At the DD-RSH-CAM level, substitutional Ta on the Zn site (Ta_{Zn}) in ordered Mg0.125Zn0.875Se (#216) (ordered compound, not a random alloy, Wyckoff site 4b, 4 × Se at d_avg = 2.47 Å) shows a closest tantalum–selenium distance, charge state +3 of 2.41 Å, a displacement of Ta from the lattice site in charge state +3 of 0.03 Å, a closest tantalum–selenium distance, charge state +2 of 2.47 Å, a displacement of Ta from the lattice site in charge state +2 of 0.02 Å, a closest tantalum–selenium distance, charge state +1 of 2.53 Å and a displacement of Ta from the lattice site in charge state +1 of 0.02 Å.